{"compound": "monoclinic HfO2", "system": "C replacing O neighboring W replacing Hf, charge -1, spin 1/2, on the O site with 4 Hf at a mean 2.20 Å, about C1 symmetry, nucleus: Hf with 6 O at 2.04 to 2.27 Å and 1 C at 2.26 Å, 3.24 Å from the atom with the most spin", "method": "hybrid DFT (HSE06)", "Voronoi spin population of the atom [electrons]": -0.008, "integrated p spin density inside the atomic PAW sphere [electrons]": -0.001, "integrated d spin density inside the atomic PAW sphere [electrons]": -0.006}
{"compound": "Si–N bond cleavage in the silicon nitride cluster model Si(NH2)F2-NHSiH3 by HF with HCl in aqueous solution", "system": "associative reaction path, 1 M etchant as a preformed complex, 3 added explicit waters", "method": "LC-ωPBE-D3(BJ)/SMD//B3LYP-D4", "remark": "this method missed its lab check", "G_rel of TS4 (Si-N scission, H transfer, T = 25 °C, isolated reactants as zero) [kJ/mol]": -47.7, "ΔG of the product complex vs. separated reactants (25 °C) [kJ/mol]": -108.2}
{"compound": "an O vacancy holding one H in amorphous In-La oxide (In:La = 5:1)", "system": "charge -1, with H bonded to In at 1.79 Å, and 2.31 Å from the nearest O", "method": "DFT (r2SCAN)", "remark": "a learned potential made the glass; this method's wavenumbers just missed their lab check", "top harmonic frequency among the H vibrations [cm-1]": 1544, "net Bader charge of H [e]": -0.46}
{"compound": "reaction RuCp2* + H* → Ru(Cp)* + CpH* on Al/Ru-terminated RuAl(110)", "method": "harmonic transition-state theory on r²SCAN+rVV10//rev-vdW-DF2", "remark": "the same calculation in rev-vdW-DF2 missed its lab check on barriers; the path may rise further; a lower path, on which other bonds change too, may exist; only an estimate, as no saddle converged; the slab's lower magnetic state isn't used", "200 °C forward rate constant per site at unit coverages, log10(k/s⁻¹)": 1.4, "300 °C forward rate constant per site at unit coverages, log10(k/s⁻¹)": 3.3, "400 °C forward rate constant per site at unit coverages, log10(k/s⁻¹)": 4.6, "log10 of the reverse rate coefficient in s⁻¹ per surface site at 300 °C, for unit coverages of the reacting species": -9.2}
{"compound": "H/Si(110) (initially one H atop each surface Si) with 3.2 × 10¹⁴ cm⁻² of added HF", "system": "recoil ejection of SiH2F from the surface, COM kick to SiH2F along the outward normal, 1 Si-Si bond to slab, group's Si at depth 0.95 Å from topmost atom, A_cell = 1.25 nm², T = 0 K", "method": "r²SCAN+rVV10 on r²SCAN geometries", "remark": "the same calculation in r2SCAN missed its lab check on differences between elements' cohesive energies", "E_removal (neutral SiH2F to infinite separation, unrelaxed) [eV]": 3.21}
{"compound": "O2 adsorbed on Ru(0001) with a precoverage of 9.8 CO nm⁻²", "system": "supercell area of 1.02 nm²", "method": "r²SCAN+rVV10//rev-vdW-DF2", "remark": "the same calculation in rev-vdW-DF2 missed its lab check on clean surfaces", "adsorption energy, with more negative values meaning stronger binding [eV]": -1.82}
{"compound": "cubic Y2O3", "system": "N replacing O neighboring an O vacancy, charge 0, spin 1/2, about C1 symmetry, nucleus: O with 4 Y at 2.23 to 2.30 Å, 2.23 Å from the atom with the most spin", "method": "r²SCAN on HSE06 geometries", "remark": "in a test radical the isotropic part was over 25% off the all-electron value", "isotropic ¹⁷O HFCC [MHz]": -8.60, "anisotropic ¹⁷O hyperfine coupling constant b (A∥ = a + 2b) [MHz]": -1.72}
{"compound": "Ba,Nb-codoped polar orthorhombic ZrO2 (Pca2₁) with 6.25% Ba and 12.5% Nb on the cation sites", "system": "0 GPa, one Zr26Nb4Ba2O64 quasirandom supercell, spatially uniform +P to −P switching, tetragonal pathway", "method": "r²SCAN+rVV10", "remark": "this method missed its lab check; real films switch at far lower fields", "forward intrinsic coercive field (maximum-slope estimate from the switching path) [MV/cm]": 10.1, "intrinsic coercive field for backward switching, from the steepest slope of the energy path [MV/cm]": 9.9}
{"compound": "amorphous gallium zinc oxide with an atomic Ga:Zn ratio of 5:1", "system": "Ga atom (bonded to 4 O; 3.20 Å from the defect) at interstitial H (charge -1; as a hydroxyl; nearest metals Ga at 2.4 Å, Ga at 2.5 Å, Ga at 2.6 Å, Ga at 3.1 Å and Ga at 3.2 Å)", "method": "LAK on r²SCAN geometries", "remark": "such values missed their lab check; a learned potential made the glass; metals trap two of the electrons; includes a lasting rearrangement of the glass", "gallium-71 quadrupolar coupling C_Q [MHz]": -22.7}
{"compound": "gaseous silicon tetraiodide (SiI4)", "system": "I atom (bonded to Si; one of 4 alike), gas phase, single molecule", "method": "all-electron r²SCAN ΔSCF on r²SCAN+rVV10 geometries", "I 3d5/2 core-electron binding energy shift (ΔCEBE) relative to I bound to H in an isolated HI molecule [eV]": -0.94}
{"compound": "amorphous gallium zinc oxide with an atomic Ga:Zn ratio of 2:1", "system": "O atom (bonded to 2 Ga and 1 Zn; 2.34 Å from the defect) at interstitial H (charge -1; as a hydroxyl; nearest metals Ga at 2.4 Å, Ga at 2.6 Å, Ga at 2.9 Å, Zn at 3.0 Å and Ga at 3.1 Å)", "method": "DFT (r2SCAN)", "remark": "such values missed their lab check; a learned potential made the glass; metals trap two of the electrons", "NQCC C_Q for ¹⁷O [MHz]": 4.94, "electric field gradient asymmetry parameter": 0.33}
{"compound": "α-cristobalite SiO2(101) with 4.9 single silanols per nm²", "system": "reaction O-Mn(iPr-amd)* + H2S → O-Mn(SH)* + HiPr-amd (co-reactant's ligand exchange; following O-H* + Mn(iPr-amd)2 → O-Mn(iPr-amd)* + HiPr-amd; the grafted Mn is bonded to one O and one OH of the surface; iPr-amd = N,N'-diisopropylacetamidinato), 1.63 nm² cell", "method": "r²SCAN+rVV10", "remark": "not checked against measurements", "pre-reaction adsorption energy, negative when bound [eV]": -0.46, "energy change on going from the separated reactants to the separated products [eV]": 0.39, "energy of the separated products relative to the separated reactants, at the best site found [eV]": 0.20, "ΔE_rxn from the separated reactants to the adsorbed products, prior to desorption [eV]": -1.49, "desorption energy of the gaseous product [eV]": 1.89}